r2SCAN+U+rVV10 predicts that Cs2CoMnCl6 in P-3m1 has a computed band gap Eg of 2.72 eV.